Calculated properties

otherwise H-covered Ge(110), reaction InCl3(g) → InCl2* + Cl* (dissociative adsorption) at two bonded surface atoms (bare Ge and bare Ge), 1.36 nm² cell
functional: HSE06-D3(BJ)//r2SCAN+rVV10
remark: not checked against measurements
adsorption energy before reaction (negative if bound): -1.37 eV
reaction energy (from the separated reactants to the product): -2.57 eV

SiO₂ (amorphous, F coverage 4.1 nm⁻²), etch step (*O)2SiF2 + H2O(g) → (*O)SiF2(OH) + *OH (H2O breaking the Si-O back bond; once the site has reacted with 1 HF), Si center, neighbors before reaction F (1.56 Å), F (1.57 Å), O (1.60 Å) and O (1.60 Å), scission of the 1.60 Å bond, 1.45 nm² cell
functional: RPBE//r2SCAN+rVV10
remark: not checked against measurements; one patch of a glass that a learned potential made; one site of one small amorphous model; the surface is metastable, as it has a lower form
adsorption energy before reaction (negative if bound): 0.01 eV
reaction energy (from the separated reactants to the product): -0.07 eV
reaction energy (from the separated reactants to the product, at the best site found): 0.04 eV